Au3CuIn2 (space group P4mm, tetragonal), Pb replacing In (PbIn) (next to 6 Au and 4 Cu), site fraction 1/8 by HSE06 → substitution energy 0.71 eV
KThCuS3 (space group Cmcm, orthorhombic), neutral vacancy on the S sublattice (VS) (6-fold site), 36-atom supercell, referenced to the pure elements by SevenNet-0+D3(BJ) (machine-learned potential) → formation energy 3.11 eV
FeNi7 (space group P-6m2, hexagonal), Ag replacing Ni (AgNi) (site 1 of 4), 3.57% Ag doping by r2SCAN (remark: doubtful: differences from other cells or methods may come from unequal k-meshes, smearings or other settings) → density of states within about 0.4 eV of the Fermi level 1.181 states/eV per atom, spin polarisation near the Fermi level -76.36 %, net spin moment of the cell 30.95 μB
In2CoNiSb2 (space group R3m, rhombohedral), (11-20) surface, 4.3 Å thick film by PBEsol → density of states within about 0.2 eV of the Fermi level 0.722 states/eV per atom
ScSi (space group Pnma), Ga substituting for Si, 1 in 16 by LAK → density of states within about 0.4 eV of the Fermi level 0.458 states/eV per atom
Ba4CuAu2 (space group C2/m, monoclinic) by PET-OMat-S (machine-learned potential) (remark: doubtful: the cell and its end members may not have kept one structure) → energy of mixing from Ba4Au3 and Ba4Cu3 in the C2/m structure 5.589 meV/atom
Zr3TaSe8 (space group R-3m), sheet, 1 layer by mBEEF (remark: doubtful: it includes the strain energy of another functional's geometry) → formation energy -1.23 eV per atom
Ta3Ti2V2C7 (space group R-3m), Ge substituting for C (next to 3 Ta and 3 Ti), 14.3% Ge by LDA → density of states within about 0.4 eV of the Fermi level 0.436 states/eV per atom
ordered CuTe0.5Se1.5 (space group Cc, monoclinic), (010) surface, 11.4 Å thick film by WC → electron affinity 4.55 eV
YHOSe (space group P21/m, monoclinic), (100) surface, 20.6 Å thick film by r2SCAN → ionization potential 5.42 eV
Mg2Al3GaO8 (space group Cm, monoclinic) by PBEsol → volume 9.7 Å³ per atom
Cd5Zn3S7Se (space group P3m1, trigonal), neutral vacancy on the S sublattice (VS) (site 6 of 7), 48 atoms per supercell by PBEsol → calculated widest gap near the Fermi level 0.703 eV, calculated gap between filled and empty levels 0.703 eV
Cr2CoGaO6 (space group R3, rhombohedral) by PBEsol → bulk modulus 240 GPa
Y2CoZn (space group P4/mmm, tetragonal) by MACE-MPA-0 (machine-learned potential) → volume 20.9 Å³ per atom
HCrO2 (space group Pc, monoclinic) by PBEsol → lattice constant a 2.871 Å, lattice constant b 4.326 Å, lattice constant c 5.640 Å
Fe3PtPd3Ni5 (space group Pm), neutral Fe-on-Pd antisite (next to 4 Fe, 3 Ni, 3 Pd and 2 Pt), 24-atom cell by r2SCAN → mean outward shift of the defect site's first shell of neighbours -0.029 Å, largest shift of a host atom 0.064 Å